Calculated properties

PBEsol on HSE06 geometries predicts that the S–Li complex (S_{N}–Li_{Al}) in AlN (charge +2, spin 3/2, about C3v symmetry, nucleus: N with 4 Al at 1.87 to 1.90 Å, 2.91 Å from the atom with the most spin, mean of 6 alike) (remark: the ground state is unsure) has a ¹⁴N isotropic hyperfine coupling constant of 0.47 MHz, a ¹⁴N dipolar HFCC A_dip (A∥ = A_iso + 2A_dip) of 0.94 MHz, a quadrupolar coupling constant CQ for nitrogen-14 of 0.19 MHz and an integrated spin magnetization in the atom's Voronoi volume of 0.052 electrons.

PBEsol on HSE06 geometries gives the H–vacancy complex (H_{i}–V_{B}) in c-BN (charge 0, spin 1, about C3v symmetry, nucleus: N with 3 B at 1.51 to 1.53 Å, with the most spin, mean of 3 alike) a ¹⁴N isotropic hyperfine coupling constant of 14.7 MHz, a ¹⁴N dipolar HFCC A_dip (A∥ = A_iso + 2A_dip) of 11.6 MHz, a quadrupolar coupling constant CQ for nitrogen-14 of 1.07 MHz and an integrated spin magnetization in the atom's Voronoi volume of 0.438 electrons.